First-principles data

clean monoclinic ZrO2(-111) slab, surface Zr atom (bonded to 6 O, and to Cl of the adsorbate; 1.3 Å below the adsorbate-free surface's top heavy atom; one of 2 alike) beside reacted SiH3Cl (split into SiH3 (on O) and Cl (on Zr)), areal coverage of 0.75 per square nanometer by HSE06 ΔSCF on r²SCAN+rVV10 geometries (remark: its lab check passed, but had no case like this; other products may be lower; less sure for a transition metal in a compound) → Zr 3d5/2 CLS relative to the substrate component 0.07 eV